Calculated properties

With r²SCAN+SOC, we obtain for LaAu4In2 (No. 139) a density of states within about 0.2 eV of the Fermi level of 0.300 states/eV per atom.